Task: estimate the MACE-MPA-0 (machine-learned potential) result for ZnSrC2O6 [R-3].
Answer: frequency of the lowest Γ-point optical mode (negative values denote imaginary frequencies) 88.09 1/cm

Task: estimate the PET-MAD-S 1.6 (machine-learned potential) result for PbHgAg2S2Te2 [C2].
Answer: frequency of the lowest Γ-point optical mode (negative values denote imaginary frequencies) 16.69 1/cm

Task: estimate the MACE-MPA-0 (machine-learned potential) result for Hg2Mg2S3Se [Cmm2].
Answer: frequency of the lowest Γ-point optical mode (negative values denote imaginary frequencies) 18.83 1/cm

Q: What does DFT (PBEsol) give for perovskite magnesium metagermanate?
A: The frequency of the lowest Γ-point optical mode (negative values denote imaginary frequencies) is -65.18 1/cm, the ⟨ε_∞⟩ is 4.028 and the long-wavelength refractive index n_∞ averaged over polarisation directions is 2.007.
When MgGeO3 (phase not stated) is measured, the refractive index is 1.741 (at 589 nm, least principal value).

Task: estimate the DFT (PBEsol) result for Pb4BeS3Se2 [I4/mmm].
Answer: frequency of the lowest Γ-point optical mode (negative values denote imaginary frequencies) -310.4 1/cm

Q: What does PET-OMAD-S (machine-learned potential) give for NiMg2O4 [Imma]?
A: The frequency of the lowest Γ-point optical mode (negative values denote imaginary frequencies) is 207.0 1/cm.

Q: What does HSE06+D3 give for XeF4 [I4/m] (at 2 GPa)?
A: The frequency of the lowest Γ-point optical mode (negative values denote imaginary frequencies) is 147.2 1/cm.

Task: estimate the PET-OMAD-S (machine-learned potential) result for Cu2Rh3 [R-3m].
Answer: frequency of the lowest Γ-point optical mode (negative values denote imaginary frequencies) 84.21 1/cm